{"formula": "pristine Ru(0001)", "case": "reaction [C2H3O2]* + Ti(NMe2)4 → NMe2* + [C2H3O2]Ti(NMe2)3* (Ti(NMe2)4 = tetrakis(dimethylamido)titanium) at a full inhibitor layer of acetic acid (bound by AcOH → C2H3O2* + ½ H2; 7.6 per nm²), less one molecule per cell,, 1.57 nm² cell", "xc": "r²SCAN+rVV10", "QTAIM charge of the reacting Ru atom at the transition state [e]": 0.07, "QTAIM charge of the reacting O atom at the transition state [e]": -1.27, "QTAIM charge of the reacting Ti atom at the transition state [e]": 2.09, "QTAIM charge of the reacting N atom at the transition state [e]": -1.11}